| formula | space group | system | theory | remark | total spin magnetic moment of the cell [μ_B] | maximum site-projected spin moment [μ_B] |
|---|---|---|---|---|---|---|
| triclinic MnCl2Br2 | No. 2 | neutral Cl monovacancy (V_Cl), cell size N_atoms = 30 | CAM-B3LYP | - | 19 | 3.946 |
| Hf3ZrS7Se | Pm | Nb substituting for Hf (site 2 of 3), 1 in 6 | r2SCAN+rVV10 | doubtful | 1 | 0.602 |